We ran SevenNet-0 (machine-learned potential) on rhombohedral Cr3N2 (space group R-3m) and found that its cell volume per atom is 9.1 Å³ per atom.